formula	space group	system	theory	remark	substitution energy E_sub [eV]
AlCrS4Zn	Imma	gallium-on-aluminum substitution, site fraction 1/4	DFT-HSE06	-	1.52
TiTa6W	Pm-3	Zr substituting for W, 1 in 4	N12	doubtful: it includes the strain energy of another functional's geometry	0.58
Pd9ZnZr2	P4/mmm	titanium-on-zirconium substitution, site fraction 1/4	PET-OMAD-S (machine-learned potential)	-	0.73
nickel monosilicide (NiSi)	Pmmn	magnesium-on-nickel substitution, site fraction 1/16	DFT-HSE06	doubtful: it includes the strain energy of another functional's geometry	2.95